DFT results

Formula	Symmetry	System	Method	Remark	Result
gas-phase reaction SiH3(NEt2) + NH3 → SiH2(NH2)(NEt2) + H2	-	-	transition-state theory on CCSD(T)//PBE0-D3(BJ)	not checked against measurements; the barrier from the reactants' complex may be much higher	log10 of the effective first-order rate constant in s⁻¹ for 100 Pa of coreactant at 200 °C -15.2; log10 of the effective first-order rate constant in s⁻¹ for 100 Pa of coreactant at 300 °C -12.2; log10 of the effective first-order rate constant in s⁻¹ for 100 Pa of coreactant at 400 °C -10.1
gaseous ScHCl2⁻	-	doublet, anion of: dichlorohydridoscandium	ωB97X-D3(BJ)	-	Hirshfeld atomic charge of Sc 0.11 e; Hirshfeld atomic charge of H -0.29 e; q_Hirshfeld per Cl atom -0.41 e; spin population (Hirshfeld) of the scandium atom 0.96; spin population (Hirshfeld) of the hydrogen atom 0.01; Hirshfeld spin population on each Cl atom 0.02
tetragonal P42/nmc HfO2 with Si substituting 3.12% of the cations	-	0 GPa, Hf31SiO64 quasirandom supercell, single configuration	r²SCAN+rVV10	this method missed its lab check; the cell is held, and may deform if free; functionals disagree widely	mean static dielectric constant at fixed strain 67.8; smallest principal component of the clamped static dielectric tensor 18.1; intermediate principal clamped static permittivity ε^S 91.2; highest principal static relative permittivity at constant strain 94.1
pristine Ir(111)	-	C atom (bonded to 3 H and N; one of 4 alike) of intact adsorbed SiMe2(NMe2)2, at a coverage of 0.98/nm²	r²SCAN on r²SCAN+rVV10 geometries	-	atoms-in-molecules (AIM) charge on C in the ground state 0.25 e; C Bader charge (core-hole state, incl. hole charge) -0.81 e; Bader electrons gained by the adsorbate upon core-hole creation (overestimates the charge transfer) 0.46; full span of initial-state C 1s XPS shifts within the set of like atoms (highest − lowest) 0.07 eV
*Si2H6 → *SiH3SiH2 + *H on N(CH3)2*-precovered Mo(110), 4.5 N(CH3)2* nm⁻²	-	simulation cell of 1.12 nm² in the surface plane	RPBE//rev-vdW-DF2	the saddle is mainly another motion than the bond's breaking	apparent activation energy relative to the gas-phase reactant 1.87 eV
reaction CoHF2(g) → CoF2(g) + H(g)	-	-	CCSD(T)//ωB97X-D3(BJ)	not checked against measurements; spin-contaminated	BDE(0 K) 1.31 eV
zinc-blende GaAs	F-43m	P on As's site, neutral, 1e20 defects/cm³	r²SCAN + T-matrix and Boltzmann transport	this method missed its lab check	loss of lattice thermal conductivity (LTC) at 300 K 12 %; increase in inverse thermal conductivity at 300 K 3.3 m K/kW
an isolated pair of neutral Cu and Rh atoms	-	lowest electronic state found, head-on collision, by centre-of-mass energy	scalar-relativistic ωB97M-V	not checked against measurements	closest-approach distance at 1 eV 1.805 Å; closest-approach distance at 3 eV 1.702 Å; closest-approach distance at 10 eV 1.512 Å; closest-approach distance at 30 eV 1.297 Å; closest-approach distance at 100 eV 1.049 Å; closest-approach distance at 300 eV 0.822 Å
MoP	#187	freestanding nanowire (growth direction [2-1-10], diameter 0.83 nm), longitudinal transport at 300 K, one 12-atom Mo6P6 unit per period	PBEsol on rescaled r²SCAN geometries	not checked against measurements; functionals differ widely on its moments	ballistic electrical conductance for a chemical potential shift of -0.2 eV 5.01 G₀; ballistic electrical conductance for a chemical potential shift of -0.1 eV 4.25 G₀; ballistic electrical conductance for a chemical potential shift of +0.1 eV 4.44 G₀; ballistic electrical conductance for a chemical potential shift of +0.2 eV 5.13 G₀
monoclinic HfO2	#14	substitutional magnesium on the hafnium site complexed with substitutional fluorine on the oxygen site, defect charge -1, O site with CN = 3, host d(O–Hf) = 2.04–2.14 Å	r2SCAN	such values missed their lab check	O 1s BE shift vs. defect-free bulk in the initial-state approximation (single atom 3.2 Å from the defect centre, higher-valued of 2 environments at this distance) -0.12 eV; O 1s EB(defective) − EB(pristine) in the initial-state picture for an atom 3.3 Å from the defect centre -0.10 eV; O 1s EB(defective) − EB(pristine) in the initial-state picture for an atom 3.5 Å from the defect centre -0.16 eV; O 1s binding-energy shift from the defect-free crystal in the initial-state approximation (average of 2 atoms 3.6 Å from the defect center) -0.09 eV; O 1s EB(defective) − EB(pristine) in the initial-state picture for an atom 3.7 Å from the defect centre -0.09 eV
thermal atomic layer deposition of MoSi2 from MoBr4 followed by Si2H6 on the Si-terminated (112) surface of tetragonal MoSi2	-	doses: 10 Pa for 2 s then 100 Pa for 10 s, with 5 s purges	a mean-field microkinetic model on r²SCAN+rVV10//rev-vdW-DF2 (worse than guessing on published processes)	this model missed its lab check; growth from the precursor alone may be false; some by-products' volatility is assumed; saturation is unsure, as dense layers rebuild the surface; a dose's limit may be the assumed depth at some temperatures; near this end, the outcome rests on a by-product's vapour pressure, which is very unsure	ALD window upper limit (scan range 50–400 °C) 400 °C
hydrogenated amorphous silicon nitride (SiN:H) with 20% H (modelled as Si44N62H26)	-	reaction Si-H + CH3OH → Si-OCH3 + H2 of one molecule with one Si-H bond, at one 1.48 Å bond picked for a low transition state, with the attacked Si bonded to 1 H and 3 N, and the leaving H to 1 Si, in the product	r²SCAN+rVV10	the glass is a bond-switching model	distance of the molecule's oxygen atom from the attacked silicon atom 1.63 Å
Si(100) 2×1 with both atoms of every dimer bearing one H, and Br in place of 0.8 H per nm²	-	removal of one surface atom as SiBr(g), lateral cell area of 1.18 nm²	rev-vdW-DF2//r²SCAN+rVV10	not checked against measurements; an upper bound	removal energy at the easiest site found, with any ligands taken from the surface 5.89 eV
amorphous Si3N4 with 4.3×10¹⁴ cm⁻² NH2 and 4.3×10¹⁴ cm⁻² NH	-	bis(dimethylamino)dimethylsilane adsorbed, 1.16 nm² supercell, gas pressure 10 Pa	transition-state theory on ωB97M-V//r²SCAN+rVV10	not checked against measurements; one patch of a glass that a learned potential made; the slab has a lower form	base-10 logarithm of the equilibrium fractional coverage of the intact adsorbate at 250 °C, without reactions -6.7
gaseous POF3⁻	-	doublet, anion of: phosphoryl fluoride	ωB97X-D3(BJ)	-	Hirshfeld atomic charge of P 0.26 e; Hirshfeld atomic charge of O -0.50 e; minimum Hirshfeld charge on a single F atom -0.28 e; most positive fluorine Hirshfeld atomic charge -0.20 e; spin population (Hirshfeld) of the phosphorus atom 0.57; spin population (Hirshfeld) of the oxygen atom 0.09
H-covered GaN(0001)-(2×2) surface with N adatoms	-	neutral Si atom on Ga's site, 1.05 nm² slab cell	RPBE//r²SCAN+rVV10	r2SCAN+rVV10 missed its lab check; the polar slab has an unscreened field	segregation energy from the fifth atomic layer to the top atomic layer (a covered site) (negative if favourable) -0.28 eV; segregation energy from the fifth atomic layer to the top atomic layer (a site that bears an adatom) (negative if favourable) 0.38 eV; third-atomic-layer segregation energy referenced to the fifth atomic layer (negative if exothermic) -0.28 eV
Cd-substituted ZnO in the rocksalt structure (Cd cation-site fraction 50%)	-	0 GPa, Zn24Cd24O48 quasirandom supercell, single configuration	r2SCAN	not checked against measurements; an electronic state is unsure	lattice constant a 4.518 Å
pair of neutral Sc atoms in vacuum	-	unrestricted formalism, lowest electronic state obtained	scalar-relativistic PBE0	unlike r2SCAN's	net number of unpaired electrons at 0.9 Å 2; net number of unpaired electrons at 1.5 Å 0.00; net number of unpaired electrons at 1.6 Å 0.00; net number of unpaired electrons at 2 Å 0.00
surface-hydroxylated (0001) α-Al2O3 (areal density of bridging OH = 15.3 nm⁻²)	-	C atom (in C8H11O2Si; bonded to 3 H and O; one of 2 alike) of the adsorbed product of the step O-H* + SiPh(OMe)3 → O-SiPh(OMe)2* + MeOH, at a coverage of 0.73/nm²	r²SCAN on r²SCAN+rVV10 geometries	the product may have lower forms	atoms-in-molecules (AIM) charge on C in the ground state 0.52 e; C Bader charge (core-hole state, incl. hole charge) -0.57 e; Bader electrons gained by the adsorbate upon core-hole creation (overestimates the charge transfer) 0.09; full span of initial-state C 1s XPS shifts within the set of like atoms (highest − lowest) 0.24 eV
benzotriazole adsorbed on a free monolayer of MoS2	-	molecular adsorbate, areal density 0.72 nm⁻²	rev-vdW-DF2//r²SCAN+rVV10	not checked against measurements	adsorption energy (negative if bound) -0.60 eV
amorphous Ta2O5	-	reaction Ta-O + NH3 → Ta-NH2 + H-O of one molecule with one Ta-O bond, at one 2.07 Å bond picked as typical, with the attacked Ta bonded to 6 O, and the leaving O to 3 Ta at angles of 106° and 106° to the bond	r²SCAN on r²SCAN+rVV10 geometries	barely checked against measurements; a learned potential made the glass; other bonds change too; probably about 0.2 eV too low, to judge by coupled cluster on molecules; the search is unsure in glasses with a metal; the attacked bond doesn't fully break; a higher saddle may lie on the way	transition-state energy relative to the gas-phase molecule and pristine glass 2.03 eV
amorphous SiO2 with a surface Si-CH3 density of 4.1 nm⁻²	-	C atom (in C11H20O2; bonded to O and 2 C, and to C of the surface) of reacted 2,2,6,6-tetramethyl-3,5-heptanedione (enol) (turned into C12H23O2 (with CH3 from the slab, on Si)), at a coverage of 0.34/nm²	r²SCAN ΔSCF on r²SCAN+rVV10 geometries	its lab check passed, but had no case like this; one small patch, and a learned potential made the glass; other products may be lower	C 1s XPS binding energy referred to the vacuum level of the surface before adsorption and calibrated to a single measured peak 291.56 eV
low-density amorphous InGaZnO4 (5.53 g/cm³)	-	Ga atom (bonded to 4 O; 3.67 Å from the defect) at interstitial H (charge -1; as H on metal; nearest metals Zn at 1.6 Å, Zn at 1.7 Å, In at 3.2 Å, In at 3.4 Å and Zn at 3.4 Å)	r2SCAN	not checked against measurements; a learned potential made the glass; usually not the lowest form at this charge; without the cell's charged background, about 0.2 eV higher per unit of positive charge; with the core hole its sign may differ	initial-state Ga 1s core-level binding energy shift relative to the Ga average in the defect-free film -0.15 eV; Ga 1s binding energy shift in the initial-state approximation, relative to the same atom without the defect 0.07 eV
gaseous GeMe3(NEtMe)	-	name: (ethylmethylamino)trimethylgermane	r²SCAN-D4//ωB97X-D3(BJ)	not checked against measurements	vertical ionization potential 7.34 eV; adiabatic ionization energy 6.87 eV